First-principles data

Compound & Symmetry & System & Method & Remark & Surface energy σ [J/m2] \\
\hline
GaAl2P2N & Imm2 & (100) surface, 9.0 Å film & DFT (PBEsol) & - & 0.94 \\
Mo2W(001) surface & No. 69 & 6.7 Å thick & DFT (PBE) & doubtful: it includes the strain energy of another functional's geometry & 2.91 \\
Pd3Zn & P63/mmc & (0001) surface, 9.0 Å film & DFT (PBE) & - & 1.21 \\
Au2Sr(11-20) surface & No. 191 & 7.2 Å thick & DFT (PBE) & - & 0.70 \\